Simulation summary

Q: What does SevenNet-l3i5 (machine-learned potential) give for HfZr2TiO8 in I-4 (+1% biaxial strain in the (110) plane)?
A: The atomic volume is 11.4 Å3/atom.